At the HSE06 on r²SCAN geometries level, an O atom (bonded to 2 Ga and 1 Zn; 3.37 Å from the defect) at interstitial H (charge -1; as a hydroxyl; nearest metals Ga at 2.6 Å, Zn at 2.7 Å, Ga at 3.1 Å, Ga at 3.2 Å and Ga at 3.3 Å) in amorphous Ga-Zn oxide (Ga:Zn = 5:1) (remark: such values missed their lab check; a learned potential made the glass; metals trap two of the electrons, and in HSE06 such forms are almost never as stable as charge +1; includes a lasting rearrangement of the glass) shows a quadrupole coupling C_Q of ¹⁷O of 5.48 MHz.